First-principles data

When CaAl2SiGeO8 (space group P3) is calculated with r²SCAN+D3(BJ)-ATM, the electron effective mass is 0.47 m_e.

When Al5N2P3 (space group R3m) is calculated with DFT (PBEsol) (remark: without LO-TO splitting), the highest zone-center phonon is 701 cm-1.

We ran mTASK on Mg4Cd2TeSe5 (space group P1) and found that its electron effective mass is 0.31 m_e.

When Cd5MgSSe5 (space group R3) is calculated with WC, the theoretical band gap is 1.09 eV.

We ran WC on YRu2P2 (space group I4/mmm) and found that its theoretical band gap is 0.00 eV.

We ran r2SCAN meta-GGA on CsKH2Br4 (space group I422) and found that its volume is 31.9 Å³/atom.

When PtRh (space group R-3m) is calculated with DFT (PBEsol), the density is 17.35 g/cm³, the mean distance to the nearest neighbour is 2.716 Å, the lattice constant a is 2.728 Å, the lattice constant c is 13.28 Å and the mean distance from the Rh site to its 12 nearest neighbours is 2.722 Å.

When Mo3CuAl4 (space group P4/mmm) is calculated with DFT-LDA, the density of states within about 0.2 eV of the Fermi level is 0.637 states/eV per atom.